Simulation summary

r2SCAN with HSE06 band edges gives antisite S on the Hg sublattice (SHg) in MgHgS2 [P3m1, #156] (remark: further charges may be stable) a number of singly occupied orbitals in the +2 charge state of 0.00, a number of singly occupied orbitals in the +1 charge state of 1, a number of singly occupied orbitals in the 0 charge state of 0.00 and a number of singly occupied orbitals in the -2 charge state of 0.00.
r2SCAN with HSE06 band edges predicts that P on Si's site in BaCa2Si3O9 [P-1] (site 2i at 0.23 0.74 0.48, in the growth that favours it most) has a defect formation energy at mid-gap of 0.27 eV.
r²SCAN gives the (001) surface of EuMo6S8 [P-1] (ending in half a plane of Eu over S) a work function of 4.56 eV.
HSE06 predicts that Be on Ga's site next to interstitial H in wurtzite GaN [P63mc] has a net spin magnetic moment ms at defect charge 0 of 0 μ_B.
r²SCAN gives the (11-20) Ag6MnF12 surface [R-3, #148] (AgF termination above AgF and F) a work function of 6.34 eV.
r2SCAN+U+rVV10 predicts that CaMnCl6 [C2, #5] has an E_exfol of 10.7 meV/Å², an exfoliation energy of 49 meV atom⁻¹, a monolayer ionization energy of 8.19 eV, a depth of the monolayer conduction band minimum below the vacuum level of 6.56 eV and a net magnetic moment of the monolayer of 3 μB per formula unit.
r²SCAN gives a disordered solid solution of Pd0.25Pt0.75Ge [Pnma, #62] an average volume per atom of 16.4 Å³/atom.
r2SCAN+rVV10 with HSE06 band edges predicts that Zn on Sr's site in Sr2ZnP2 [Ibam] (remark: further charges may be stable) has an ε(0/2-) − Ev of 0.89 eV and an Ec − ε(0/2-) of 0.51 eV.
r²SCAN gives a (001)-oriented surface of K3GeO3(NH2) [P-1, #2] (K termination above K and O) a K surface-atom displacement along the outward normal, referenced to the slab center of -0.25 Å.
r2SCAN+rVV10 gives the (201) surface of K2Te3 [Pnma] (ending in 2 Te over Te) a surface energy γ of 0.27 J/m².
r2SCAN+rVV10 predicts that the (4-3-11) surface of Sc7CBr12 [R3] (ending in Br (out of ScBr) over Br, ScBr (out of Sc2Br), Br (out of ScBr), Sc (out of Sc2Br), Br, Br, ScBr, C, Br, Sc (out of ScBr) and Br, from the bulk band edges) has a CBM depth below vacuum of 4.32 eV.
r²SCAN gives C on S's site next to a vacancy of S in 2H-MoS2 [P63/mmc] an ε(0/-) − Ev of 0.63 eV and an ε(-/2-) − Ev of 1.11 eV.
r²SCAN gives the (101) surface of KBaPO4 [Pnma] (ending in 2 O over K) an occupied surface-state energy referenced to the valence band top of 0.77 eV, an empty surface state depth below EC of 1.36 eV and an isotropic surface stress f (tensile positive) of 0.2 N/m.
r²SCAN gives a disordered solid solution of Mn0.5Cr0.5As [P63/mmc, #194] a heat of formation of -0.42 eV per atom.
r²SCAN gives the (10-11) Sr4PtO6 surface [R-3c, #167] (Sr termination above O and, on the other side, O termination above 2 Sr) a γ_avg of 1.25 J/m², an occupied surface-state energy referenced to the valence band top of 0.33 eV, an empty surface state depth below EC of 1.38 eV and a mean direction-averaged surface stress (tensile positive) of 0.7 N/m.
r2SCAN with HSE06 band edges gives the Ca self-interstitial (Ca_i) in SrCa3Ge2 [Pmc21, #26] (defect formation energy minimized over growth conditions) (remark: further charges may be stable) a defect formation energy at mid-gap of 2.01 eV.